The (100) surface of NiPtF6 in Fm-3m was studied in r²SCAN, where its surface energy per unit area equals 0.40 J/m2.
The (110) facet of BiPO4 in Pnma, No. 62 was studied in r²SCAN, where its surface energy per unit area equals 0.66 J/m2.
Within r²SCAN, the (201) facet of Mg2Mn2C3 in C2/m, No. 12 is found to have a surface energy per unit area of 1.42 J/m2.
Within r²SCAN, the (0001) facet of LaPtAl in P-6m2, No. 187 is found to have a surface energy per unit area of 1.08 J/m2.